First-principles data

GaAlAs2 (P-4m2) with Cd on 12.5% of the Al sites (1.4×10²¹ cm⁻³), ordered alloy, periodic array of neutral dopants, at the undoped r2SCAN lattice, no spin-orbit coupling by DFT-r2SCAN (remark: not checked against measurements) -> E_VBM − EF (pristine host, rigid bands, equal hole concentration) 0.287 eV, N(EF) of the undoped host with rigid bands at the same hole concentration 7.6e+21 per eV per cm³
non-crystalline In–Ga–Zn oxide with [In]:[Ga]:[Zn] = 5:1:6, In atom (neighbours O at 2.10, 2.13, 2.17, 2.20 and 2.22 Å; nearest metal Zn at 2.99 Å; 2.16 Å from the defect) at an O vacancy with one H 2.7 Å away (charge 0; as H on metal; the missing O was bonded to 1 In and 3 Zn; the metals nearest to the vacant site are Zn at 1.9 Å, Zn at 2.0 Å, In at 2.2 Å, Zn at 2.2 Å and Zn at 3.1 Å) by HSE06 on r²SCAN geometries (remark: a learned potential made the glass; it may ionize in a larger cell; this form is never the stable one in HSE06) -> s contribution to the local spin moment in the PAW sphere 0.006 electrons, p-orbital spin population in the atom's PAW sphere 0.004 electrons, l = 2 spin population in the atom's PAW augmentation sphere 0.002 electrons
Si(100)-2×1 with each dimer capped by one NH2 and one H and all NH2 aligned along one side of the row, etch step (*Si)2(*SiH)Si(NH2) + HCl(g) → (*Si)2SiCl(NH2) + *SiH2 (HCl breaking the Si-Si dimer bond), 1.18 nm² cell by r²SCAN+rVV10 (remark: a proton is already shared or passed in the adsorbed state) -> change in zero-point energy from the adsorbed reactant to the transition state -0.22 eV, zero-point contribution to the adsorption energy of the reactant 0.18 eV
zircon (ZrSiO4), Zr vacancy defect, net spin 0 μB at charge 0 and 1 μB at charge -1, in a metastable form at charge -1 by HISS (remark: one charge is never the lowest (negative U)) -> ΔQ in the one-dimensional configuration coordinate diagram (0/-1) 4.90 amu^½ Å, largest atomic displacement between the 0 and -1 charge states 0.61 angstrom
non-crystalline In–Ga–Zn oxide with [In]:[Ga]:[Zn] = 1:3:6, Zn atom (bonded to 4 O; 3.49 Å from the defect) at an O vacancy (charge +2; the missing O was bonded to 2 Ga and 1 Zn; nearest metals Ga at 2.0 Å, Zn at 2.5 Å, Zn at 3.1 Å, Ga at 3.2 Å and Zn at 3.4 Å) by DFT-r2SCAN (remark: such values missed their lab check; a learned potential made the glass; includes a lasting rearrangement of the glass) -> ⁶⁷Zn quadrupolar coupling constant C_Q 14.9 MHz, asymmetry parameter of the nuclear quadrupole interaction 0.58
hafnium nitride in No. 225, Cr diffusion by exchange with a vacancy, on Hf's site, paired with a vacancy of Hf by PBEsol on r²SCAN geometries -> m_Cr at the TS 1.06 μB
hafnon (hafnium silicate), La–vacancy defect pair (La_Hf–Vac_O), charge +1 by DFT-r2SCAN -> q_Bader(O) for one atom 2.3 Å from the defect center -1.50 e, q_Bader(O) averaged over 2 atoms 2.5 Å from the defect center -1.50 e, q_Bader(O) averaged over 2 atoms 2.6 Å from the defect center -1.49 e, q_Bader(Hf) for one atom 3.0 Å from the defect center 2.71 e, q_Bader(Si) for one atom 3.0 Å from the defect center 3.19 e, q_Bader(O) averaged over 2 atoms 3.2 Å from the defect center -1.49 e
InGaZnO4 (R3m) with Ce on 11.1% of the In sites (1.4×10²¹ cm⁻³), crystal with Ga and Zn in separate layers, periodic array of neutral dopants, at the undoped r2SCAN lattice, no spin-orbit coupling by LAK on r²SCAN geometries (remark: not checked against measurements; dopant states pin the Fermi level, so the carrier count is an estimate) -> mean energy of the lowest majority-spin Ce f level in the conduction band (above the valence band edge) 2.80 eV, bottom of the lowest majority-spin Ce f level in the conduction band (above the valence band edge) 2.78 eV, top of the lowest majority-spin Ce f level in the conduction band (above the valence band edge) 2.80 eV, filling of the lowest majority-spin Ce f level in the conduction band 82 %, share on Ce of the lowest majority-spin Ce f level in the conduction band 97 %
a shorted capacitor of tetragonal (P4mm) PbTiO3 (001) between Cr(001) electrodes, 16 cation planes thick, ending in TiO2 below and PbO above, bcc Cr strained to fit the film, abrupt single-domain model, at the bottom electrode by RPBE on r²SCAN+rVV10 geometries (remark: the same calculation in r2SCAN+rVV10 missed its lab check; carriers spilled into the film in r2SCAN+rVV10, so barriers and fields reflect a pinned band edge, not the interface; sensitive to the k-mesh; includes any change in the interface's bonding) -> ΔφBn on switching P from pointing toward the electrode to pointing away from it 0.47 eV
Ga_Hf point defect close to the interface of amorphous HfO2 on amorphous InGaZnO4, 0.6 Å into the amorphous HfO2 from interface 2, at a site bonded to 8 O by DFT-HSE06 (remark: one site in one model) -> net spin magnetic moment in charge state 0 1 μB, d(Ga–O), shortest bond of the Ga atom, q = 0 1.889 angstrom, IAO partial charge on Ga (charge state 0) 1.03 e, maximum Hirshfeld spin moment on a single atom (O), charge state 0 0.49 μB
non-crystalline Ga2O3, O atom (bonded to 3 Ga; 2.29 Å from the defect) at an O vacancy holding one H (charge +1; as H on metal; the missing O was bonded to 3 Ga; nearest metals Ga at 1.6 Å, Ga at 2.8 Å, Ga at 3.0 Å, Ga at 3.1 Å and Ga at 3.3 Å) by DFT-r2SCAN (remark: not checked against measurements; a learned potential made the glass; without the cell's charged background, about 0.2 eV higher per unit of positive charge; with the core hole its sign may differ) -> O 1s binding energy shift in the initial-state approximation, relative to the O mean in the pristine film -0.62 eV, initial-state ΔBE(O 1s) vs. the same atom without the defect -0.43 eV
TDMAS/bare Cu(100), coverage 0.99 per nm², intact by r²SCAN+rVV10 -> shortest Si(adsorbate)-Cu(surface) bond length 2.76 angstrom, shortest N(adsorbate)-Cu(surface) bond length 2.21 angstrom, shortest H(adsorbate)-Cu(surface) bond length 1.72 angstrom, largest Δd(Si-N) on adsorption 0.066 angstrom, largest Δd(C-N) on adsorption 0.037 angstrom, largest Δd(Si-H) on adsorption 0.027 angstrom
OsAl in No. 221, Au impurity, rich limits set by the pure elements or spontaneous vacancies, ignoring other compounds by optB86b-vdW on r²SCAN geometries (remark: the same calculation in r2SCAN missed its lab check; this route is in doubt) -> activation energy for Os-vacancy-mediated diffusion at equilibrium under Os-rich conditions, referenced to the most stable site 4.14 eV, Q (V_Al mechanism, equilibrium, Os-rich, from the most stable site) 8.03 eV, Q (V_Os mechanism, equilibrium, Al-rich, from the most stable site) 3.41 eV, activation energy for Al-vacancy-mediated diffusion at equilibrium under Al-rich conditions, referenced to the most stable site 10.24 eV
WN in Pm-3m, Ge on W's site by DFT-r2SCAN -> QTAIM atomic charge q(Ge) 1.07 e, local magnetic moment on Ge 0 μB, Ω_rel -0.4 Å³, shortest Ge-N interatomic distance 2.11 angstrom
InGaZnO4 (amorphous, low density, 5.24 g/cm³), Zn atom (bonded to 4 O; to 5 O without the defect; 2.55 Å from the defect) at an O vacancy with one H 4.2 Å away (charge -1; as H on metal; the missing O was bonded to 2 In and 1 Zn; the metals nearest to the vacant site are In at 1.6 Å, In at 1.8 Å, Zn at 2.2 Å, Zn at 2.6 Å and In at 3.4 Å) by DFT-r2SCAN (remark: not checked against measurements; a learned potential made the glass; metals trap two of the electrons, and in HSE06 such forms are almost never as stable as charge +1; without the cell's charged background, about 0.2 eV higher per unit of positive charge; with the core hole its sign may differ) -> Zn 1s binding energy shift in the initial-state approximation, relative to the Zn mean in the pristine film -0.14 eV, initial-state ΔBE(Zn 1s) vs. the same atom without the defect 0.41 eV
substitutional Sn on the W site in amorphous W39Si23N38, mean over sites by PBEsol on r²SCAN geometries (remark: not checked against measurements; a learned potential made the glass) -> substitutional formation energy referenced to bulk Sn and bulk W 1.38 eV
amorphous HfO2 on amorphous InGa3Zn2O8, In atom (bonded to 3 O at 2.04 to 2.13 Å and 1 N at 2.31 Å; bonded to the added N; 5.9 Å into the amorphous InGa3Zn2O8 from the other interface) at an O vacancy with added N (charge +1; 6.7 Å into the amorphous InGa3Zn2O8 from the interface) in a stack by HSE06 ΔSCF (remark: atoms' shifts narrowly missed their lab check; one small model of the interface; includes a wider rearrangement of the stack) -> In 3d XPS peak shift toward higher binding energy from the average position inside the amorphous InGa3Zn2O8 before the defect is introduced 0.31 eV
Hf0.5Zr0.5O2-on-SiO2 dielectric stack on the (001) surface of silicon, O atom (bonded to 1 Si at 1.63 Å and 1 Zr at 1.94 Å with an angle of 130°; 3.1 Å from the defect's centre; 2.2 Å into the amorphous SiO2 from the SiO2/Hf0.5Zr0.5O2 interface nearest the channel's lower face) at interstitial H (charge -1; 2.5 Å into the amorphous SiO2 from the SiO2/Hf0.5Zr0.5O2 interface nearest the channel's lower face) in a stack by r²SCAN ΔSCF on HSE06 geometries (remark: atoms' shifts narrowly missed their lab check; one small model of the interface; atoms move off their sites; a final state kept from drawing electrons into an empty level) -> O 1s XPS chemical shift from the mean line inside the amorphous SiO2 on the top face of the channel in the defect-free stack -1.47 eV
non-crystalline In–Ga–Zn oxide with [In]:[Ga]:[Zn] = 2:1:2, O atom (bonded to 2 In and 1 Ga; 3.95 Å from the defect) at interstitial H (charge -1; as a hydroxyl; nearest metals In at 2.7 Å, Zn at 2.7 Å, Zn at 2.7 Å, Ga at 2.9 Å and Zn at 3.0 Å) by DFT-r2SCAN (remark: not checked against measurements; a learned potential made the glass; metals trap two of the electrons, and in HSE06 such forms are almost never as stable as charge +1; includes a lasting rearrangement of the glass; without the cell's charged background, about 0.2 eV higher per unit of positive charge; with the core hole its sign may differ) -> O 1s binding energy shift in the initial-state approximation, relative to the O mean in the pristine film -0.08 eV, initial-state ΔBE(O 1s) vs. the same atom without the defect -0.10 eV
polar orthorhombic (Pca21) Hf0.5Zr0.5O2 with Na on 6.25% of the cation sites and compensating vacancies on 4.69% of the O sites, stress-free, one quasi-random Hf15Zr15Na2O61 cell by DFT-PBEsol (remark: not checked against measurements) -> mean electronic dielectric constant 5.11
oxygen vacancy near the interface of germanium (001) with SiO2, 2.8 Å into the amorphous SiO2 from interface 2, at a site bonded to 2 Si, Fermi level at the VBM of Ge, against O2 molecules by HISS (remark: one site in one model; not converged with the cell's size; not checked against measurements) -> E_form(q = +2) 7.62 eV
wurtzite ZnO with 8.33% Be on the cation sublattice, (0001) film at +1% biaxial strain, one quasi-random Zn44Be4O48 cell, lowest unconstrained path found for polarization reversal in 48 formula units by HSE06 on r²SCAN+rVV10 geometries -> calculated electronic band gap (at the transition state) 2.81 eV
MoBr4* + Si* → MoBr3* + SiBr* step on Si-terminated tetragonal MoSi2(112) bearing a Si precoverage of 16.9 atoms per nm², 1.24 nm² cell by harmonic transition-state theory on rev-vdW-DF2 (remark: this method missed its lab check on clean surfaces' barriers; the surface itself rearranges; the layer rearranges into a lower form than its reference; an adsorbed state may be short-lived; the layer has a lower arrangement that the search missed; may be too fast, as any rise to the separated fragments isn't counted) -> log10 of the site-normalized forward rate constant in s⁻¹ at unit coverages, 200 °C 8.3, log10 of the site-normalized forward rate constant in s⁻¹ at unit coverages, 300 °C 9.1, log10 of the site-normalized forward rate constant in s⁻¹ at unit coverages, 400 °C 9.6
single Pb atom adsorbed on Ag(111) by r²SCAN+rVV10 -> nearest-neighbor Ag distance at the lowest-energy site 2.83 angstrom, adatom height at the lowest-energy site, relative to the outermost atom of the clean surface 2.23 angstrom, q_Bader at the most stable adsorption site 0.35 e, magnitude of the Hirshfeld atomic spin population N↑ − N↓ of the adatom at the minimum-energy site 0.00 μB, hcp−fcc hollow-site energy difference 0.040 eV
diamond (carbon), interstitial Fe atom, charge +2, no free-carrier scattering by r²SCAN + T-matrix and Boltzmann transport (remark: this method missed its lab check on dopants that give free carriers; rough, as it's largely extrapolated to long waves) -> lattice thermal conductivity at 300 K for a defect concentration of 1 × 10²¹ cm⁻³ 97.0 W/(m K)
amorphous Ga-Zn oxide (Ga:Zn = 1:2), O atom (bonded to 3 Zn; 3.53 Å from the defect) at an O vacancy (charge +2; the missing O was bonded to 1 Ga and 3 Zn; nearest metals Zn at 2.3 Å, Zn at 2.8 Å, Zn at 3.3 Å, Zn at 3.3 Å and Zn at 3.6 Å) by DFT-r2SCAN (remark: such values missed their lab check; a learned potential made the glass; includes a lasting rearrangement of the glass) -> ¹⁷O quadrupolar coupling constant C_Q 5.72 MHz, asymmetry parameter of the nuclear quadrupole interaction 0.48
single Mn atom adsorbed on Pd(100) by DFT-PBEsol (remark: the same calculation in r2SCAN+rVV10 missed its lab check on metal adatoms) -> ΔE_ads from the free atom (negative = exothermic) -4.552 eV
titanium occupying nickel sites at a Σ7 (321)/[-111] symmetrical tilt boundary in NiAl with the CsCl structure, 1.09 solute atoms per nm² by DFT-r2SCAN -> nearest-neighbor Ti-Ni distance (shortest) 2.55 angstrom, nearest-neighbor Ti-Al distance (shortest) 2.57 angstrom, solute-induced expansion normal to the boundary (relative to the clean boundary) 0.07 angstrom
rutile SnO2 in P42/mnm, Cu on Sn's site, charge -1, 2 unpaired electrons by PBEsol (partly with r²SCAN force constants) + T-matrix (remark: not checked against measurements; the defect's scattering is probably a little low; a charged defect's resonance can depend on the cell's size; leaves out scattering by the defect's spin or reorientation) -> first (lowest) phonon-scattering resonance frequency, from phase shifts, whether sharp or broad 4.2 THz
gas-phase reaction SiCl(CH3)2(OCH3) + CH3OH → SiCl(CH3)(OCH3)2 + CH4 by transition-state theory with Eckart tunneling on PBE0-D3(BJ)//ωB97X-D3(BJ) (remark: the same calculation in ωB97M-V missed its lab check on rates) -> log₁₀[k∞(100 °C)/(cm³ molec⁻¹ s⁻¹)] -36.3, log₁₀[k∞(200 °C)/(cm³ molec⁻¹ s⁻¹)] -31.9, log₁₀[k∞(300 °C)/(cm³ molec⁻¹ s⁻¹)] -29.0, log₁₀[k∞(400 °C)/(cm³ molec⁻¹ s⁻¹)] -27.0
amorphous Ga-Zn mixed oxide with a molar Ga-to-Zn ratio of 5:1, Zn atom (bonded to 5 O; to 4 O without the defect; 2.67 Å from the defect) at interstitial H (charge -1; as a hydroxyl; nearest metals Ga at 2.3 Å, Ga at 2.5 Å, Ga at 2.6 Å, Zn at 2.7 Å and Ga at 2.9 Å) by DFT-r2SCAN (remark: such values missed their lab check; a learned potential made the glass; metals trap two of the electrons) -> ⁶⁷Zn quadrupolar coupling constant C_Q 21.2 MHz, asymmetry parameter of the nuclear quadrupole interaction 0.68
gaseous InMe3(OMe2), name: (dimethyl ether)trimethylindium by binary-encounter-Bethe (BEB) theory on G0W0 levels//ωB97X-D3(BJ) (remark: not checked against measurements) -> total ionization cross section at an incident electron energy of 70 eV 22.8 Å², total ionization cross section at an incident electron energy of 100 eV 22.3 Å², total ionization cross section at an incident electron energy of 200 eV 17.9 Å², total ionization cross section at an incident electron energy of 500 eV 10.6 Å², total ionization cross section at an incident electron energy of 1000 eV 6.51 Å²